{"formula": "CrF₃", "sg": "P4₂/mnm, no. 136", "xc": "r2SCAN+U with spin-orbit coupling", "canting angle [°]": 0.01, "weak moment per magnetic atom [μB]": 0.000}
{"formula": "FeOsO₄", "sg": "Pnc2, no. 30", "xc": "r2SCAN+U with spin-orbit coupling", "canting angle [°]": 6.00, "weak moment per magnetic atom [μB]": 0.054}